First-principles data

With Stillinger-Weber (force field), we obtain for a freestanding sheet of W₃MoTe₈ (remark: doubtful: the cell and its end members may not have kept one structure) an enthalpy of mixing from the two-dimensional end members MoTe₂ and WTe₂ of the same structure type of 0.001 meV atom⁻¹.